| compound | space group | system | functional | mean outward shift of the defect site's first shell of neighbours [Å] | largest shift of a host atom [Å] |
|---|---|---|---|---|---|
| monoclinic YSc3In2N6 | P2/m, monoclinic | neutral nitrogen monovacancy (VN) (next to 4 In and 2 Sc), 24-atom host supercell | r²SCAN | 0.003 | 0.129 |
| monoclinic Ga6Al2P5As3 | Pm, monoclinic | neutral gallium monovacancy (VGa) (site 3 of 6), 32-atom host supercell | r²SCAN | -0.075 | 0.242 |